tetragonal yttrium nickel iridium silicide (Y2NiIr3Si4) in P-4m2 | r2SCAN | dNN(Ir–Si): 2.37 Å | dNN(Ni–Si): 2.40 Å | dNN(Y–Ir): 3.10 Å
tetragonal intermetallic YPdZnGa2 in I-4m2 | r2SCAN | distance between nearest gallium atoms: 2.43 Å | dNN(Pd–Ga): 2.51 Å | dNN(Zn–Ga): 2.51 Å | dNN(Y–Ga): 3.18 Å
tetragonal calcium palladium silicide (CaPd4Si4) in P4_2/nmc | r2SCAN | distance between nearest silicon atoms: 2.34 Å | dNN(Pd–Si): 2.45 Å | dNN(Ca–Si): 3.27 Å
hexagonal scandium cobalt germanide (ScCoGe) in P-62m | r2SCAN | dNN(Co–Ge): 2.45 Å | dNN(Sc–Ge): 2.72 Å